Relaxed structures from a DFT study of Mg on Hf's site next to Ta on Hf's site in HfO2 (P21/c)

They can include metastable forms, forms that only their symmetry keeps from distorting, and reference structures, such as a clean host or a free molecule. Many lattices were held, and may come from another functional. Learned potentials proposed many of the starting structures, and made any amorphous part.

A supercell with the defect (46 Hf, 1 Mg, 96 O and 1 Ta atoms, charge -2, net moment 1 μB), relaxed in HSE06:
144
Lattice="-4.2489 10.3633 -5.2169 4.2489 10.3633 5.2169 11.0918 -5.1816 -5.2374" pbc="T T T"
Hf 7.738 5.402 -8.931
O 6.188 6.522 -7.939
O 6.652 3.856 -7.729
O 6.676 9.028 -7.736
O 8.506 0.899 -7.05
O 8.484 6.073 -7.069
O 8.479 11.257 -7.051
O 3.359 6.057 -7.032
Hf 5.089 4.975 -6.752
Hf 5.108 10.12 -6.752
Hf 7.307 2.364 -6.327
Ta 7.323 7.527 -6.272
Hf 2.184 7.555 -6.296
O 8.962 8.649 -6.132
O 9.039 -1.718 -6.024
O 3.91 3.462 -6.032
O 9.013 3.476 -6.031
O -1.217 8.637 -6.023
O 3.886 8.657 -6.015
O 10.853 1.25 -5.352
O 10.884 6.387 -5.368
O 5.746 11.614 -5.357
O 10.856 -3.927 -5.345
O 5.749 1.252 -5.346
O 0.616 6.431 -5.336
O 5.648 6.433 -5.326
O 0.632 11.619 -5.343
O 10.824 11.62 -5.349
O 6.217 3.926 -5.121
O 1.084 9.105 -5.097
O 6.22 9.099 -5.116
O 7.938 6.917 -4.487
O 8.051 1.712 -4.433
O 2.916 6.911 -4.411
O -2.173 12.083 -4.429
O 2.94 12.08 -4.431
O 8.04 12.108 -4.428
Hf 4.658 2.801 -4.154
Mg 9.688 7.938 -4.234
Hf 4.665 13.164 -4.155
Hf 9.767 13.173 -4.151
Hf 9.771 -2.375 -4.146
Hf 9.764 2.811 -4.149
Hf -0.491 7.978 -4.136
Hf 4.658 7.988 -4.149
Hf -0.46 13.176 -4.14
Hf 6.873 0.212 -3.705
Hf 11.991 0.212 -3.705
Hf 1.757 5.398 -3.695
Hf 6.865 5.413 -3.722
Hf 11.946 5.441 -3.711
Hf 6.938 10.546 -3.694
Hf 11.935 10.519 -3.719
Hf 1.755 10.587 -3.686
Hf 6.876 15.772 -3.707
O 8.59 -0.885 -3.414
O 3.479 4.312 -3.426
O 8.591 4.326 -3.44
O -1.644 9.493 -3.415
O 3.465 9.492 -3.415
O 8.614 9.515 -3.412
O 3.477 14.667 -3.421
O 8.594 14.687 -3.424
O 5.309 1.324 -2.737
O 10.414 1.33 -2.745
O 0.198 6.522 -2.727
O 5.294 6.514 -2.722
O 10.438 6.511 -2.701
O 0.188 11.701 -2.735
O 5.309 11.697 -2.733
O 10.422 11.719 -2.739
O 5.304 16.879 -2.726
O 5.774 -1.337 -2.487
O 0.674 3.85 -2.5
O 5.776 3.831 -2.507
O 10.891 3.841 -2.514
O 0.662 9.034 -2.488
O 5.777 9.023 -2.503
O 0.67 14.205 -2.515
O 5.788 14.209 -2.508
O 10.996 9.113 -2.412
O 2.502 0.87 -1.81
O 7.625 0.864 -1.823
O 2.498 6.045 -1.808
O 7.606 6.055 -1.828
O 12.753 6.081 -1.833
O 2.497 11.243 -1.814
O 7.617 11.238 -1.808
O 2.504 16.412 -1.817
Hf 9.348 5.005 -1.561
Hf 9.341 10.107 -1.579
Hf 4.214 -0.222 -1.523
Hf -0.906 4.968 -1.531
Hf 4.223 4.963 -1.538
Hf -0.891 10.156 -1.513
Hf 4.211 10.159 -1.544
Hf -0.924 15.274 -1.494
Hf 4.213 15.316 -1.537
Hf 1.324 2.378 -1.085
Hf 6.459 2.37 -1.098
Hf 11.548 2.374 -1.103
Hf 1.323 7.56 -1.08
Hf 6.437 7.554 -1.091
Hf 11.538 7.574 -1.123
Hf 6.443 12.73 -1.101
Hf 1.279 12.754 -1.051
Hf 1.307 17.899 -1.079
O 3.048 3.454 -0.82
O 8.167 3.463 -0.823
O 13.262 3.476 -0.817
O 3.044 8.644 -0.808
O 8.146 8.64 -0.795
O 3.048 13.82 -0.807
O 4.87 6.434 -0.119
O 9.98 6.446 -0.111
O 4.879 11.619 -0.122
O 0.251 3.922 0.115
O 5.355 3.925 0.099
O 10.468 3.939 0.099
O 0.237 9.084 0.124
O 5.348 9.109 0.112
O 10.453 9.092 0.135
O 0.267 14.296 0.08
O 5.357 14.29 0.104
O 0.236 19.468 0.112
O 2.068 6.907 0.795
O 7.177 6.894 0.794
O 12.303 6.899 0.786
O 2.085 12.082 0.802
O 7.183 12.083 0.795
O 2.054 17.247 0.792
Hf 3.777 7.998 1.087
Hf 8.895 7.987 1.079
Hf 3.782 13.175 1.073
Hf 5.995 5.395 1.526
Hf 6.005 10.579 1.521
O 2.631 4.335 1.773
O 2.6 9.497 1.809
O 7.717 9.489 1.81
O 2.62 14.678 1.801
O 4.449 6.527 2.491
O 4.451 11.705 2.492
O 4.917 9.035 2.722
Hf 3.341 10.149 3.682
